Calculated properties

* Mg4Ag2In5 [P2/m]: r²SCAN dNN(Ag–Ag) 2.82 angstrom, dNN(Mg–Ag) 2.86 angstrom, dNN(Ag–In) 2.88 angstrom, dNN(Mg–In) 3.06 angstrom
* Mg2Pd2Pt4P [I4/mmm]: r²SCAN imaginary part of the dielectric constant due to interband transitions at 0.5 eV 49, imaginary part of the dielectric constant due to interband transitions at 0.75 eV 44, imaginary part of the dielectric constant due to interband transitions at 1 eV 40, imaginary part of the dielectric constant due to interband transitions at 1.25 eV 35, imaginary part of the dielectric constant due to interband transitions at 1.5 eV 32, imaginary part of the dielectric constant due to interband transitions at 2 eV 18
* Sr₂MnIrO₆ [I4/m, no. 87]: r2SCAN+U bare plasma frequency ωpl 1.31 eV, RMS Fermi velocity 1.31 ×10⁵ m/s, ρ0 × λ 42.9 ×10⁻¹⁶ Ω m², minimum plasma frequency 0.56 eV, ħω_p (max) 1.55 eV, ρλ along the most favorable axis 31.7 ×10⁻¹⁶ Ω m²
* SrMg₂BiSb [P3m1, no. 156]: r2SCAN+rVV10 in-plane (ab) hole effective mass 0.43 m0, c-axis hole mass mh,c 0.61 m0
* Ba₂BiHfO₆ [I4/m, no. 87]: r²SCAN reflectance dip wavelength 430 nm, dip reflectance 7 %
* C14H11N3O2 [P-1]: r2SCAN+rVV10 volume 10 Å³ per atom
* Zr₄FeRh [I422, no. 97]: r²SCAN mean Bader charge on zirconium atoms 0.83 e, mean Bader charge on iron atoms -1.26 e, mean Bader charge on rhodium atoms -2.05 e
* Ba₂MgAl₂As₄ [C2/m, no. 12]: r2SCAN+rVV10 electron m* (∥ b) 0.14 m0, electron effective mass in a direction tilted 11 degrees from the c axis 0.80 m0, effective mass of electrons at an angle of 11° to the normal of the (100) plane 1.5 m0